Within r2SCAN+rVV10, tetragonal Ga2AlNP2 (I-4m2) (uniaxial strain ε = -3% along [001]) is found to have a calculated smallest direct gap of 1.291 eV.

Within mBJ, chalcopyrite ZnGeAs2 (at a pressure of 2 GPa) is found to have a calculated smallest direct gap of 1.293 eV. Measurements on ZnGeAs2 (chalcopyrite, I-42d) at ambient pressure find a band gap of 1.15 eV (300 K).